Calculations on Y3CuAl4 (space group Pmmn) with r²SCAN yield a cell volume per atom of 22 A^3/atom.
Calculations on HfCoC (space group P-62m) with r²SCAN yield a d(log moment)/d(log volume) of 1.24 and a bulk modulus of 250 GPa.
Calculations on Sr2Co4GaSi3 (space group P4mm) with r²SCAN yield a cell volume per atom of 17 A^3/atom.
Calculations on Sc3RhO (space group Cmcm) with r²SCAN yield a Sc–O nearest-neighbor distance of 2.21 Å and a Sc–Rh nearest-neighbor distance of 2.71 Å.
With r²SCAN, we obtain for SrMgIn (space group Pnma) a Sr 4d partial density of states at the Fermi level per eV per Sr atom of 0.68, an In 5s partial density of states at the Fermi level per eV per In atom of 0.026 and an In 5p partial density of states at the Fermi level per eV per In atom of 1.22.
With HSE, we obtain for K3BrCl2 (space group P-3m1) a computed direct gap Eg^dir of 5.89 eV, a computed energy gap including spin-orbit interaction of 5.73 eV and a computed smallest direct gap including spin–orbit coupling (SOC) of 5.73 eV.
With r²SCAN, we obtain for LiURuO6 (space group P-31c) a mean Li Bader volume of 2.9 Å^3, a mean U Bader volume of 14.2 Å^3, a mean Ru Bader volume of 9.7 Å^3 and a mean O Bader volume of 12.6 Å^3.
Calculations on BaLaAg3 (space group Cmcm) with r²SCAN yield a saturation magnetization of 0.032 T and a DOS spin polarization at EF of 8 %.